First-principles data

| Compound | Symmetry | System | Functional | Result |
|---|---|---|---|---|
| MoGaSb | I4mm, no. 107 | - | LDA | density of states within about 0.2 eV of the Fermi level 0.212 states/eV per atom; mean Fermi velocity 3.451 10⁵ m/s |
| Hf$_2$CoCuGe$_2$ | P3m1, no. 156 | - | r²SCAN | density of states within about 0.2 eV of the Fermi level 0.238 states/eV per atom |
| InGeTe$_2$ | R-3m, no. 166 | biaxially strained by +1.5% in the (0001) plane | HSE | density of states within about 0.2 eV of the Fermi level 0.370 states/eV per atom; mean Fermi velocity 8.536 10⁵ m/s; energy relative to the unstrained cell 2.756 meV/atom; mean in-plane stress, positive in tension 1.050 GPa |
| NbMo2Se2Te4 | P3m1 | -3% biaxial strain in the (0001) plane | r²SCAN+rVV10 | density of states within about 0.2 eV of the Fermi level 0.507 states/eV per atom; energy relative to the unstrained cell 23.64 meV/atom; mean in-plane stress, positive in tension -5.379 GPa |
| Hf$_3$Zr | Pmm2, no. 25 | - | SOGGA | density of states within about 0.2 eV of the Fermi level 0.858 states/eV per atom; mean Fermi velocity 3.235 10⁵ m/s; Drude plasma energy (mean over directions) 4.010 eV; resistivity times mean free path, ρλ (mean over directions) 14.59 10⁻¹⁶ Ω m² |
| δ-Al$_3$Ni$_2$ | - | uniaxially strained by -3% along [11-20], zero transverse strain | LDA | density of states within about 0.2 eV of the Fermi level 0.255 states/eV per atom; energy relative to the unstrained cell 10.56 meV/atom; uniaxial stress, positive in tension -8.908 GPa |
| Ti2Nb2N3 | I4/mmm | - | HSEsol | density of states within about 0.2 eV of the Fermi level 0.362 states/eV per atom |
| ScRhNiLi | F-43m | on the lattice of ScRhNiZn | vdW-DF-cx | density of states within about 0.2 eV of the Fermi level 0.354 states/eV per atom; mean Fermi velocity 6.498 10⁵ m/s; largest spin moment on one atom 0.000 μB |